We ran r²SCAN+rVV10 on MgZn4S5 in P3m1 and found that its formation energy is -1.10 eV per atom.